Within DFT (LDA), β-cristobalite SiO2 in I-42d is found to have a directionally averaged hole effective mass (harmonic mean) of 2.639 mₑ.
Co5Ni3Ag2 in Amm2 was studied in SevenNet-l3i5 (machine-learned potential), where its G_Hill equals 26.50 GPa, its aggregate Young's modulus Y (VRH) equals 75.39 GPa, its VRH Poisson's ratio equals 0.422, its polycrystalline longitudinal sound velocity equals 4.634 km s⁻¹, its transverse elastic wave velocity in the polycrystal equals 1.699 km s⁻¹ and its θ_D^el equals 248.0 K.
D022 NbNi3 (-1% uniaxial strain along [001]) was studied in DFT-r2SCAN, where its calculated electronic band gap equals 0.0 eV.
Hf3S5Te in P3m1 (+1.2% biaxial strain in the (0001) plane) was studied in r2SCAN+rVV10, where its average DOS within approximately ±0.2 eV of the Fermi level equals 0.190 states/eV per atom.
CuGaSTe in Cc was studied in WC, where its directionally averaged hole effective mass (harmonic mean) equals 0.189 mₑ.
MgCdY6Si4 in P4/mmm was studied in DFT-PBEsol, where its volume equals 23 Å³ per atom.
Within PET-MAD-S 1.6+D3(BJ) (machine-learned potential), AuSi6F5 in Cmcm (remark: without LO-TO splitting) is found to have a highest phonon wavenumber at q = 0 (without LO–TO splitting) of 895 1/cm.
PtPdV6Si4 in Pm (-3% uniaxial strain along [010], other dimensions held) was studied in DFT-HSE06, where its average DOS within approximately ±0.4 eV of the Fermi level equals 0.413 states/eV per atom, its E_strain equals 12.55 meV atom⁻¹ and its axial stress under uniaxial loading (tensile positive) equals -10.27 GPa.
HfSSe in P6_3mc (+1.5% uniaxial strain along [1-100], other dimensions held) was studied in r2SCAN+rVV10, where its E_strain equals 2.154 meV atom⁻¹ and its axial stress under uniaxial loading (tensile positive) equals 2.018 GPa.
CsHg2AlTe4 in I222 was studied in DFT-HSE06, where its volume equals 41 Å³ per atom.
Within DFT-HSE06, PdNiCuIn in Pmmm is found to have a bulk modulus K of 143 GPa.
SrN6 in P21/m (on the lattice of BaN6) was studied in HSE06+BSE, where its lowest direct exciton binding energy equals 2.807 eV.
Within DFT-r2SCAN, BaMn2F6 in P-31m (remark: doubtful) is found to have a directionally averaged hole effective mass (harmonic mean) of 7.225 mₑ.
Within r2SCAN+D4, C18H10Te2 in P2_1/c is found to have a frequency of the lowest Γ-point optical mode (negative values denote imaginary frequencies) of 24.22 1/cm, an average electronic part of the relative permittivity of 4.107 and a direction-averaged n(0) of 2.026.
Within CHGNet 0.3.0 (machine-learned potential), FeNi2Au in R-3m (-1.5% biaxial strain in the (0001) plane) is found to have a volume of 13 Å³ per atom.
MnCrF5 in C2/c was studied in RPA@r2SCAN, where its ΔH_f equals -2.9 eV atom⁻¹.
Mn6Bi2P in P-62m (spins ferromagnetic) was studied in DFT-PBEsol, where its volume equals 15 Å³ per atom.
Cd2Hg2SeTe3 in P1 was studied in DFT-HSE06 (remark: doubtful: it includes the strain energy of another functional's geometry), where its energy relative to the Amm2 ordering equals 4.024 meV atom⁻¹.
Within DFT-HSE06, MnNiGe in P6_3/mmc (spins 90° spiral) is found to have a calculated electronic band gap of 0.0 eV.
Within TASK, Mg4Pb4Te3SSe4 in P1 is found to have a calculated electronic band gap of 1.7 eV.
Au7Ge in Fm-3m was studied in DFT-PBEsol, where its volume equals 17 Å³ per atom.
Ti3Co3GeSi2 in P-6 (+3% uniaxial strain along [0001], other dimensions held) was studied in DFT-r2SCAN, where its avg. NN distance r_NN equals 2.422 Å, its min. Si–1NN distance equals 2.315 Å and its distance from silicon to the furthest atom in its first coordination sphere equals 2.635 Å.
Within MACE-MPA-0 (machine-learned potential), Ta6FeSb2 in P-62m is found to have a frequency of the lowest Γ-point optical mode (negative values denote imaginary frequencies) of 53.12 1/cm.
Ca2CuWO6 in C2/m was studied in DFT-r2SCAN, where its ρ equals 5.893 g/cm^3, its avg. NN distance r_NN equals 1.995 Å, its lattice parameter along the a axis equals 9.868 Å, its lattice parameter b equals 5.357 Å, its c equals 5.330 Å and its conventional unit cell angle β equals 122.1 degrees.
Ca2NiO3Br in P4/nmm was studied in rVV10, where its volume equals 15 Å³ per atom.
Zr4P3O in Cmmm was studied in DFT (LDA) (remark: doubtful: it includes the strain energy of another functional's geometry), where its ΔH_f equals -1.7 eV atom⁻¹.
Within HISS, MgVN2 in R-3m (spins alternating (10-11) planes) is found to have a highest spin moment of any atom of 0.850 Bohr magnetons.
Cu2GeSe3 in Cc (-1% uniaxial strain along [100]) was studied in DFT-PBEsol, where its distance from selenium to the furthest atom in its first coordination sphere equals 2.506 Å and its average lateral strain equals 0.308 %.
Sb2STe2 in P2/m (-1% uniaxial strain along [010]) was studied in r2SCAN+rVV10, where its volume equals 30 Å³ per atom.
Within vdW-DF-cx, Ca4ZnSe5 in R-3m (remark: doubtful: it includes the strain energy of another functional's geometry) is found to have a ΔH_f of -1.8 eV atom⁻¹.
RuSi in Fm-3m was studied in RPA@r2SCAN, where its ΔE (vs. P4/nmm phase) equals 560.5 meV atom⁻¹.
Within DFT-r2SCAN, Mg4Rh2PtAu in R-3m (+0.5% biaxial strain in the (0001) plane) is found to have a volume of 15 Å³ per atom.